Computed values

formula; symmetry; method; mean electron effective mass [electron masses]
Cd4SnSiO8; P2/m, No. 10; LDA; 0.17
ScGa5N6; P3m1, No. 156; TM; 0.19
Mg2Zn3CdSe4Te2; Cm, No. 8; r²SCAN; 0.13
GaAl4N5; I4/m, No. 87; r²SCAN; 0.47